{"formula": "interstitial H in a stack of amorphous SiO2 between Ru(0001) electrodes with 1.1 more O per nm²", "case": "3.2 Å inside the electrode from interface 2, 10.5×10¹³ per cm²", "xc": "r²SCAN", "remark": "one site in one model", "length of the shortest bond formed by the H atom, with Ru [Å]": 1.91, "Q_Bader(H) [e]": -0.24}